WC gives BiInCl6 (R-3) a calculated electronic band gap of 2.50 eV. MACE-MPA-0 (machine-learned potential) gives Sc5C (R-3m) (+4.5% shear strain between [11-20] and [1-100]) an energy difference ΔE with respect to the unstrained lattice of 6.277 meV per atom and a stress in shear of 2.097 GPa. HISS gives Ti2Ag (Cmmm) a magnetic moment per atom of 0.84 Bohr magnetons per atom. MS1 gives Li4YSc3Te8 (C2/m) (remark: doubtful: it includes the strain energy of another functional's geometry) a formation energy from the elements of -1.27 eV per atom. PET-MAD-S 1.6 (machine-learned potential) predicts that SrCuO2 (Cmcm) (at 10 GPa) has an average volume per atom of 13.0 Å³ per atom. TASK gives BaSn2Te3 (P-3m1) (uniaxial strain ∥ [0001]: +1.2%) a calculated Eg (direct) of 1.243 eV. DFT-PBEsol gives Sc2TiN3 (Cmcm) a transverse sound velocity vt of the polycrystalline aggregate of 6.221 km/s and a θD from the mean sound velocity of 935.6 K. rev-vdW-DF2 predicts that Hf2VSSe5 (P3m1) has a density of states within about 0.2 eV of the Fermi energy of 0.344 states/eV per atom, a DOS spin polarization near EF of 72.52 % and a largest on-site spin moment of 1.259 μB. DFT-HSE06 predicts that R-diniobium pentoxide (-2% (010) biaxial strain) has a calculated Eg (direct) of 4.465 eV, a reciprocal of the direction-averaged inverse hole effective mass of 1.836 m_e, an energy difference ΔE with respect to the unstrained lattice of 11.31 meV per atom and an average of the two in-plane principal stresses (tension taken as positive) of -6.562 GPa. Measurements on unstrained Nb2O5 (orthorhombic, Pbam) find a band gap of 3.5 eV. DFT-r2SCAN predicts that Ti2NbMn3 (P4/mmm) (-0.75% uniaxial strain along [001]) has an energy difference ΔE with respect to the unstrained lattice of 0.800 meV per atom and a uniaxial stress (tension positive) of -2.398 GPa. DFT-PBEsol gives HfTiMoPd (P4mm) a frequency of the lowest Γ-point optical mode (negative values denote imaginary frequencies) of 102.4 cm-1. r2SCAN+SOC predicts that Mn2RhSe4 (C2/m) (uud state) has a largest on-site spin moment of 3.643 μB and a maximum magnitude of the site-projected orbital moment of 0.018 μB.